Calculated properties

r2SCAN+U gives HgCrF$_{6}$ (P-1, #2) a magnetisation of 0.21 T. r2SCAN+U+rVV10 gives Fr2CoCl5 (I4mm) a magnetisation of 0.087 T.